DFT results

compound & space group & method & remark & result \\
\hline
rhombohedral InBN2 & No. 160 & DFT-PBEsol & - & volume 10.4 Å³/atom \\
cubic AlMoNb2 & No. 225 & hybrid DFT (HSE06) & without LO-TO splitting & highest zone-center phonon frequency 327 cm-1 \\